Formula, Symmetry, System, Theory, Result
Sc4NiCu3, #123, "neutral nickel-on-copper antisite defect (site 2 of 2), 32-atom cell, chemical potentials of the pure elements", GGA-PBEsol, formation energy -0.45 eV
V5W4Ru, -, "(101) surface slab, ≈9-Å-thick layer, film plane {510} in the underlying cubic frame, outermost V exchanged for Nb", HISS, work function 3.74 eV